First-principles data

| compound | space group | case | method | θD^el [K] |
|---|---|---|---|---|
| V3C (vanadium carbide) | Pnma | - | r²SCAN | 532.2 |
| ZrRuIr2 | P4/mmm | - | r²SCAN | 391.0 |
| BaSi4O9 | C2 | on the lattice of PbSi4O9 | HSE06 | 525.0 |
| Sc2Cu | I4/mmm | - | PBEsol | 349.6 |
| Sc3CP | Cmcm | - | r²SCAN | 593.7 |
| TaMo6 intermetallic | Fmmm | - | PET-MAD-S 1.6 (machine-learned potential) | 383.0 |
| Cs2NiBr5 (cesium nickel bromide) | P4/mmm | - | r²SCAN | 134.1 |
| Al3In2As4Sb | Imm2 | on the lattice of Ga2Al3As4Sb | r²SCAN | 301.5 |